Simulation summary

HSE06-D3(BJ)//r2SCAN+rVV10 with a ωB97M-V cluster correction predicts that the etch step (*O)3SiCl + HCl(g) → (*O)2SiCl2 + *OH (HCl breaking the Si-O back bond) on amorphous SiO2 with a surface OH concentration of 4.1 × 10¹⁴ cm⁻² (at the Si that starts bonded to O at 1.61, O at 1.62, O at 1.64 and Cl at 2.04 Å, whose 1.64 Å bond breaks, 1.45 nm² cell) (remark: r2SCAN+rVV10 missed its lab check on barriers; one patch of a glass that a learned potential made; one site of one small amorphous model; the reference surface relaxed to a lower form; the surface is metastable, as it has a lower form) has an activation barrier relative to the adsorbed reactants of 1.42 eV, a barrier height relative to the separated reactants of 0.97 eV and an activation energy of the reverse reaction of 1.55 eV.